Simulation summary

monoclinic GdLaON in P2/m / AM05+U (remark: doubtful: it includes the strain energy of another functional's geometry) / energy of mixing from GdLaO2 and GdLaN2 in the R-3m structure -68.51 meV/atom